DFT results

At the LDA+SOC level, a 2D slab of WMoO6 (+1.6% in-plane biaxial strain) (remark: doubtful) shows an EA of 6.86 eV.
According to HSE06+D3(BJ), a sheet of SnGeBi4Se8 (remark: doubtful) has an EA of 5.74 eV.
At the r²SCAN level, a 2D slab of SnPbSe2 (lattice parameters set to SnHgSe2 values) (remark: doubtful) shows an EA of 4.98 eV.
At the LDA level, a 2D slab of NbSe2Cl2 (uniaxial strain ε_yy = -2%, y in-plane and ⊥ shortest lattice vector) shows an EA of 4.32 eV.
At the r²SCAN level, a 2D slab of Ge2SeTe (+1.5% in-plane biaxial strain) (remark: doubtful: it relaxed to a cell whose proportions differ from the given one's by over 8%) shows an EA of 3.51 eV.
At the HSE level, a 2D slab of W2MoS6 shows an EA of 4.08 eV.
According to LDA, a 2D slab of PbI2 (+0.5% in-plane biaxial strain) has an EA of 3.98 eV.
According to rev-vdW-DF2, a 2D slab of Sc2Sb2STe5 (remark: doubtful) has an EA of 4.40 eV.
At the PBEsol+U level, a 2D slab of CeNI shows an EA of 4.72 eV.
According to r²SCAN+D3(BJ)+SOC, a 2D slab of USbAsO6 (+2% in-plane biaxial strain) (remark: doubtful) has an EA of 4.54 eV.
At the LDA level, a sheet of AgAs2BiSe6 (remark: doubtful) shows an EA of 5.24 eV.
According to r²SCAN, a 2D slab of PbFI (uniaxial strain ε_yy = +2%, y in-plane and ⊥ shortest lattice vector) has an EA of 4.19 eV.
According to LDA, a sheet of InSiTe3 (-1.5% biaxial strain in its plane) has an EA of 4.42 eV.
At the rev-vdW-DF2 level, a 2D slab of AlSe (+2% in-plane biaxial strain) shows an EA of 4.06 eV.
According to GGA-PBEsol, a sheet of ZrSe2 has an EA of 5.20 eV.
According to HISS, a 2D slab of NpSO5 (+1.2% in-plane biaxial strain) has an EA of 4.86 eV.
At the HSE level, a sheet of SnInScTe4 (remark: doubtful) shows an EA of 4.69 eV.
At the vdW-DF3-opt2 level, a 2D slab of GaB3N2P2 (uniaxial strain ε_yy = +1%, y in-plane and ⊥ shortest lattice vector) (remark: doubtful) shows an EA of 3.72 eV.
At the HSE06@PBE level, a 2D slab of Sn2SSe3 (remark: doubtful) shows an EA of 5.16 eV.
At the HSE06@PBE level, a 2D slab of Sb2SeS2 (-1.5% in-plane biaxial strain) shows an EA of 3.87 eV.
At the LDA level, a sheet of Hf2SSe3 shows an EA of 5.29 eV.
At the r²SCAN level, a 2D slab of HfZrTi2Se8 (uniaxial strain ε_yy = -0.5%, y in-plane and ⊥ shortest lattice vector) shows an EA of 5.40 eV.
According to GGA-PBEsol, a 2D slab of Sn4Se3Te (+2.25% in-plane biaxial strain) has an EA of 3.63 eV.
According to HSE06@PBE, a 2D slab of Sn3S4Se2 has an EA of 4.94 eV.